DFT results

| formula | system | theory | remark | Fermi contact term a<sub>iso</sub> for ⁶⁷Zn [MHz] | ⁶⁷Zn hyperfine principal value (smallest in magnitude) [MHz] | principal value of A(⁶⁷Zn) with the second-largest magnitude [MHz] | ⁶⁷Zn hyperfine tensor eigenvalue of greatest magnitude [MHz] |
|---|---|---|---|---|---|---|---|
| amorphous Ga-Zn oxide (Ga:Zn = 5:1) | Zn atom (neighbours O at 1.89, 1.93 and 1.98 Å; H at 1.74 Å; nearest metal Ga at 2.93 Å; 1.74 Å from the defect) at an O vacancy holding one H (charge 0; as H on metal; the missing O was bonded to 2 Ga and 1 Zn; nearest metals Ga at 1.8 Å, Zn at 2.0 Å, Ga at 2.2 Å, Ga at 2.6 Å and Ga at 2.8 Å) | DFT-r2SCAN | not checked against measurements; a learned potential made the glass; it may ionize in a larger cell; the isotropic part lacks core polarization; this form is never the stable one in HSE06 | 47.5 | 43.6 | 44.0 | 54.8 |